Simulation summary

Q: What does r2SCAN+rVV10 give for the reaction O-Sb(NMe2)2* + H → O-Sb(NMe2)(NMeCH2)* + H2 (hydrogen abstraction by a radical; following O-H* + Sb(NMe2)3 → O-Sb(NMe2)2* + HNMe2; the grafted Sb is bonded to one O of the surface) on α-cristobalite SiO2(101) with 4.9 single silanols per nm² (1.63 nm² cell) (remark: not checked against measurements)?
A: The surface reaction barrier from the adsorbed reactant, E_act is 0.01 eV, the apparent activation energy (TS relative to the separated reactants) is -0.08 eV, the barrier for the back reaction out of an intermediate is 0.64 eV and the effective energy barrier including the desorption step (largest climb from any state to any later state) is 0.05 eV.

Q: What does LAK on r2SCAN geometries give for a Zn atom (bonded to 4 O; 3.47 Å from the defect) (the higher in coupling of 2 such) at an O vacancy holding one H (charge -1; as H on metal; the missing O was bonded to 2 Ga and 1 Zn; nearest metals Ga at 1.2 Å, Ga at 1.8 Å, Zn at 2.1 Å, Ga at 3.4 Å and Ga at 3.7 Å) in amorphous Ga-Zn-O with Ga:Zn = 1:1 (remark: such values missed their lab check; a learned potential made the glass; metals trap two of the electrons)?
A: The C_Q(⁶⁷Zn) is 14.1 MHz.

Q: What does DFT-r2SCAN give for migration of the phosphorus interstitial in OsAl [#221] (remark: not checked against measurements)?
A: The migration barrier for 3D diffusion without ZPE correction is 0.55 eV and the ZPE-corrected migration barrier for 3D diffusion is 0.52 eV.

Task: estimate the r2SCAN-D4//ωB97X-D3(BJ) result for the gas-phase ligand exchange NiCl2 + Si(CH3)3(N(CH3)2) → Ni(N(CH3)2)Cl + SiCl(CH3)3 (remark: not checked against measurements).
Answer: activation enthalpy at 298 K relative to the separated reactants on the triplet surface 13.5 kJ mol⁻¹

Task: estimate the rev-vdW-DF2 result for Sc(Me-amd)3 adsorbed on Al/Sc-terminated Al3Sc(111) precovered with 10.3 Sc per nm² (2.03 nm² cell, Me-amd: N,N'-dimethylacetamidinate) (remark: the surface itself rearranges).
Answer: minimum Sc(ads)-Sc(surf) bond distance 2.85 Å, closest N(ads)–Sc(surf) contact 2.11 Å, closest C(ads)–Sc(surf) contact 2.30 Å, closest H(ads)–Sc(surf) contact 2.16 Å, length of the longest Sc-C bond within the adsorbed species 2.72 Å and intramolecular Sc–H bond length of the adsorbed species 2.26 Å

Q: What does LAK on r2SCAN geometries give for an O atom (bonded to 1 In and 2 Ga; 2.75 Å from the defect) at an O vacancy (charge 0; the missing O was bonded to 1 In and 2 Ga; nearest metals In at 1.5 Å, Ga at 1.9 Å, In at 3.2 Å, Ga at 3.2 Å and Ga at 3.4 Å) in amorphous In-Ga-O with In:Ga = 2:1 (remark: such values missed their lab check; a learned potential made the glass; includes a lasting rearrangement of the glass; the sign means little, as η is near 1)?
A: The C_Q (e²qQ/h) of ¹⁷O is -4.24 MHz.

Q: What does BEEF-vdW on rescaled rev-vdW-DF2 geometries give for inward transport of atomic fluorine at the ScSi (010) facet terminated by scandium (b > a > c, F adlayer at 5.2 atoms nm⁻², 3 per cell, its weakest-bound atom from the most stable surface site to the most stable site no deeper than 2.15 Å, other adatoms left on the surface) (remark: not checked against measurements; a lower route may have been missed; the saddle leads to a state with another adatom moved)?
A: The overall energy barrier without zero-point correction is 3.10 eV.

Q: What does PBEsol ΔSCF on r2SCAN+rVV10 geometries give for an O atom (in C7H12NOZr; bonded to H and Zr; accepting an H bond from O) of the adsorbed product of the step O-Zr(C5H5)(NMe2)2* + H2O → O-Zr(C5H5)(NMe2)(OH)* + HNMe2 (earlier: ZrCp(NMe2)3 binds at O-H and loses NMe2 as HNMe2) on amorphous Ta2O5 bearing 4.7 OH groups per square nanometer (coverage 0.79 × 10¹⁴ cm⁻²) (remark: not checked against measurements; one small patch, and a learned potential made the glass; the surface is metastable, as it has a lower form; the product may have lower forms)?
A: The oxygen 1s core-electron binding energy shift (ΔCEBE) from O bonded to 2 H in gaseous H2O is -3.37 eV.

Task: estimate the r2SCAN on HSE06 geometries result for a substitutional manganese impurity at the silicon site in sinoite (Si2N2O) (charge -1, spin 2, about C1 symmetry, nucleus: Si with 1 O at 1.63 Å and 3 N at 1.68 to 1.73 Å, 2.96 Å from the atom with the most spin) (remark: the isotropic part lacks core polarization).
Answer: ²⁹Si Fermi contact term -5.53 MHz and ²⁹Si dipolar hyperfine coupling T (A∥ = a_iso + 2T) -0.64 MHz

Task: estimate the r2SCAN ΔSCF on r2SCAN+rVV10 geometries result for an N atom (bonded to 2 C and W, and to Ta of the surface; one of 2 alike) of intact adsorbed W(NtBu)2(NMe2)2 on distorted form of the adsorbate-free c-TaN(100) surface (coverage 0.65 × 10¹⁴ cm⁻²) (remark: its lab check passed, but had no case like this; the thin slab distorts; the surface is metastable, as it has a lower form; the slab is probably too thin, so it may be 0.4 eV off; at best metastable, as a reacted form is lower; a bond of the surface opens).
Answer: N 1s core-level binding energy relative to EF (calibrated against one experimental peak) 399.04 eV, N 1s chemical shift referenced to the substrate's own N 1s line 0.62 eV, ΔBE_initial(N 1s) vs. substrate peak -0.51 eV and N 1s XPS shift due to final-state effects, measured from the substrate's own peak 1.13 eV

Q: What does r2SCAN-D4/SMD//B3LYP-D4 give for Si-O bond breaking by H3PO4 in the water-solvated Si(CH3)(OH)2-OSiH3 cluster model of a low-permittivity organosilicate (without additional explicit water molecules, etchant 1 mol L⁻¹, direct path (no adduct)) (remark: this method missed its lab check)?
A: The Gibbs free energy of association of the separated reactants into the reactant complex at 25 °C is 4.5 kJ mol⁻¹, the Gibbs energy of the transition state relative to the separated reactants (Si-O forming, Si-O breaking and H transfer, 25 °C) is 97.7 kJ mol⁻¹ and the G(product complex) − G(separated reactants) at 25 °C is 13.8 kJ mol⁻¹.

Q: What does DFT-r2SCAN give for Ta_Ni substitutional defect in amorphous Ni55W45 (averaged over the different sites) (remark: a learned potential made the glass)?
A: The Bader effective charge of Ta, positive for electron loss is 1.01 e, the V_Bader(Ta) is 13.2 Å3, the magnetic moment of Ta is 0 μB and the first-neighbour distance of the Ta atom is 2.43 Å.

Q: What does rev-vdW-DF2//r2SCAN+rVV10 give for the reaction Br(g) → Br(surface) on Br/InP(110) with 5.4 Br atoms nm⁻² adsorbed on the originally clean surface (1.47 nm² slab cell) (remark: r2SCAN+rVV10 missed its lab check on metals; a rebuilt layer, which a real surface needn't reach)?
A: The coverage-averaged reaction energy, 0 → this coverage is -2.82 eV.

Task: estimate the DFT-HSE06 result for a pair made of a substitutional phosphorus impurity at the silicon site and a substitutional phosphorus impurity at the carbon site in 4H-SiC [#186] (hk pair with h on the C sublattice and k on the Si sublattice, net magnetic moment 0 μB when the charge is +2 and 1 μB when it is +1) (remark: one charge is never the lowest (negative U); the pair isn't bound at some charges).
Answer: (+1/+2) CTL above the VBM 2.49 eV and (+1/+2) CTL below the CBM 0.66 eV

Q: What does LC-ωPBE-D3(BJ)/SMD//B3LYP-D4 give for the aqueous cleavage of the Si-O bond of Si(OH)3-OAs(OH)2 (a cluster model of arsenic-doped oxide) by water (helped by NH3) (microsolvated by 3 extra waters, 1 mol/L etchant, associative route) (remark: this method missed its lab check; the change with temperature is unreliable)?
A: The base-10 logarithm of the per-bond Eyring rate in s⁻¹ at 80 °C and an etchant concentration of 1 mol L⁻¹ is 2.3.

Q: What does PBE0-D3(BJ)//ωB97X-D3(BJ) give for the gas-phase ligand-exchange reaction WHF5 + AlH3 → WH2F4 + AlH2F (remark: not checked against measurements; one step's saddle wasn't found in DFT)?
A: The singlet TS enthalpy at 298 K with respect to the isolated reactants (step 2 of 2) is -151.0 kJ mol⁻¹.

Task: estimate the RPBE on rescaled r2SCAN geometries result for cleavage along a (100) plane doped with Au at Mo sites in Mo [#229] (2.52 Au atoms/nm² (1 per 4 primitive surface cells), charge-neutral supercell, cleaved between atomic layers 1.58 Å apart) (remark: the same calculation in r2SCAN missed its lab check; may be of another magnetic state).
Answer: change in relaxed work of separation per Au atom (bulk-to-surface segregation energy, negative if embrittling) -2.75 eV and relative change in relaxed work of separation with respect to the pure crystal -18.3 %

Q: What does r2SCAN+rVV10 give for a shorted MIM capacitor with a wurtzite AlN(0001) dielectric and Pt(111) electrodes (8 cation planes thick, fcc Pt strained to fit the film, abrupt single-domain model, with 1/3 N added for each outermost cation at its top interface, polarized away from the top interface, planes counted from the interface that the polarization points away from) (remark: not checked against measurements; an electrode reconstructed)?
A: The avg. cation Bader charge, cation plane no. 7 is 2.40 e and the avg. cation Bader charge, cation plane no. 8 is 2.35 e.

Q: What does HISS give for an N vacancy with added O near the SiO2/GaN(1-100) interface (distance from interface 1 into the GaN: 0.5 Å) (remark: one site in one model; includes a wider rearrangement of the stack; the carrier is trapped on other atoms nearby; not checked against measurements)?
A: The binding energy of O relative to a free O atom (positive if bound), charge state 0 before and after binding is 7.09 eV.

Task: estimate the DFT-r2SCAN result for a substitutional platinum impurity at the aluminum site in Ti2AlN [#194] (remark: not checked against measurements).
Answer: solution energy of Pt relative to bulk Pt and bulk Al -0.73 eV

Q: What does transition-state theory on rev-vdW-DF2//r2SCAN+rVV10 give for the reaction N2H4(g) → NH2* + NH2* (dissociative adsorption; NH2 goes to the In adatom and NH2 to the N rest atom) at an adatom and the nearest rest atom (bare In and bare N) on In-adatom-stabilized clean InN(000-1)-(2×2) surface (in-plane supercell area 1.30 nm²) (remark: r2SCAN+rVV10 missed its lab check on barriers)?
A: The log rate (base 10, s⁻¹ per free site) with the gas at 1 Torr as the initial state, at 400 °C is 3.1, the log rate (base 10, s⁻¹ per free site) with the gas at 1 Torr as the initial state, at 550 °C is 3.1, the log rate (base 10, s⁻¹ per free site) with the gas at 1 Torr as the initial state, at 700 °C is 3.1, the common logarithm of the rate constant in s⁻¹ for the adsorbed reactant to cross the barrier at 400 °C is 5.2, the common logarithm of the rate constant in s⁻¹ for the adsorbed reactant to cross the barrier at 550 °C is 6.8 and the common logarithm of the rate constant in s⁻¹ for the adsorbed reactant to cross the barrier at 700 °C is 7.9.

Q: What does binary-encounter-Bethe (BEB) theory on Hartree-Fock orbitals with an ωB97M-V threshold give for gaseous InCl2(OH) (name: dichloro(hydroxo)indium) (remark: this method missed its lab check)?
A: The peak electron-impact total ionization cross section (TICS) is 11.2 Å².

Task: estimate the rev-vdW-DF2 on r2SCAN+rVV10 geometries result for one H2 molecule in ZnSnO3 with an amorphous structure (remark: not checked against measurements; a learned potential made the glass; for the intact gas, which may also react with the glass; in some cells one of the path's saddles is unconfirmed, so the barrier may be too low, or a lower path may be missing, or the gas reacts beyond the saddle, or the energy may include a settling of the glass).
Answer: 3-cell median of the bottleneck energy on the easiest permeation path through the glass, relative to the permeant in vacuum 1.71 eV

Q: What does DFT-r2SCAN give for an O atom (bonded to 3 Ga at 1.87 to 2.05 Å) in amorphous In-Ga-O with In:Ga = 1:5 (quenched sample no. 8, free of defects) (remark: such values missed their lab check; a learned potential made the glass)?
A: The C_Q (e²qQ/h) of ¹⁷O is 4.77 MHz and the EFG asymmetry parameter η is 0.65.